DFT results

DFT (PBEsol) run on a-SiO₂ surface at a coverage of 4.1 OH/nm², band of the Si-O stretch of OH bonded to Si (mixed with the motion of the slab's own bonds; the lower in wavenumber of 2 such; 2 modes per cell) at the reacting site after the step O-H* + SiH3(NiPr2) → O-SiH3* + HNiPr2, supercell cross-section 1.5 nm² (remark: one small patch, and a learned potential made the glass; the product may have lower forms) finished: mean internuclear distance r of the bonds taking part in the stretch = 1.640 Å